DFT results

| Formula | Space group | Case | Functional | Remark | Result |
|---|---|---|---|---|---|
| Ge₄MoW | Cmmm | at 4 GPa | TM | - | density of electronic states g(E) within roughly 0.2 eV on either side of the Fermi level 0.202 states/eV per atom |
| Cr₂Mo₃Nb₃ | Immm | on the lattice of Nb3W2Mo3 | PBEsol | - | density of electronic states g(E) within roughly 0.2 eV on either side of the Fermi level 0.598 states/eV per atom |
| Mg₄SSe₂Te | Fmm2 | - | r2SCAN | - | median energy of optical transitions 6.553 eV |
| CH₃N₃O₂S | P1̄ | - | r2SCAN+rVV10 | - | effective mass of electrons 4.56 m₀ |
| Ga2SSeTe | Pm | - | PET-OMat-S+D3(BJ) (machine-learned potential) | - | E_form -0.46 eV/atom |
| Cd4Se3Te | P4/mmm | - | rev-vdW-DF2 | - | E_form -0.41 eV/atom |
| Al₃Co₂Fe₇ | Immm | Immm order with 67% unlike pairs | v2-sregTM | - | magnetization M 1.49 μ_B/atom |
| AsCoZr | P4/nmm | - | OFR2 | - | volume per atom 17.4 Å^3/atom |
| Li₃NbO₄ | C2/m | - | RPA@r2SCAN | doubtful: it includes the strain energy of another functional's geometry | E_form -2.53 eV/atom |
| O₄Pb₂Zr | I4/mmm | - | PBEsol | doubtful | hole effective mass mh* harmonically averaged over directions 0.528 m₀ |
| Ca₂In | Cmcm | at 1.5 GPa | PBEsol | doubtful | density of electronic states g(E) within roughly 0.2 eV on either side of the Fermi level 0.749 states/eV per atom |
| TaMo3Ir2Co2 | Fmm2 | - | r2SCAN+rVV10 | - | density of electronic states g(E) within roughly 0.2 eV on either side of the Fermi level 0.685 states/eV per atom |
| NbSe₆Sn₂ | C2/m | - | TM | - | density of electronic states g(E) within roughly 0.2 eV on either side of the Fermi level 0.228 states/eV per atom |
| orthorhombic KNbO₃ | - | at 10 GPa | PBEsol | doubtful | hole effective mass mh* harmonically averaged over directions 1.399 m₀ |
| BaSrTl2I6 | R3 | - | PBEsol+D3 | doubtful: it relaxed to a cell whose proportions differ from the given one's by over 8% | volume per atom 44.9 Å^3/atom |
| ilmenite-type ZnSnO3 | R-3 | +1% uniaxial strain along [0001], other dimensions held | PBEsol | - | effective mass of electrons 0.18 m₀ |